Calculated properties

CsW2(NO2)F14 (P-1), element: O, hole: whole; r²SCAN, with a whole hole; position of the first maximum in the first derivative of the full-core-hole O K-edge XAS spectrum 535.2 eV; O K-edge first-peak energy with a full core hole 535.6 eV; cross-section σ at the first oxygen K-edge NEXAFS peak with a full 1s hole 4.744 Mb; position of the most intense feature in the oxygen K-edge spectrum calculated with a full 1s hole 535.6 eV